Ag2NiFeF7 (Imma) by PBE+U => largest spin moment on one atom 4.420 μB